Simulation summary

According to DFT-PBEsol, trigonal ordered Ga0.75Al0.25Sb(11-20) in P3m1, No. 156 (t_film = 6.5 Å) has an average distance from each atom to its closest neighbor of 2.636 Å, a film thickness t from the outermost nuclear positions of 4.836 Å and a shortest interatomic distance d_min of 2.616 Å.